[DFT-PBEsol] orthorhombic Ba2MgAs2 in Cmc2_1 (remark: doubtful): orientationally averaged electronic relative permittivity εr,∞ = 9.652, static refractive index n(0) averaged over directions = 3.107
[vdW-DF] tetragonal PtCuAl2 in I-4m2: DOS within ~0.2 eV of EF = 0.274 states/eV per atom, ⟨vF⟩ = 7.476 10⁵ m/s